First-principles data

InGa3Sb4 (space group P-4m2), neutral Sb antisite on the Ga site (site 1 of 2), supercell of 32 atoms
functional: r2SCAN
calculated HOMO-LUMO gap: 0.000 eV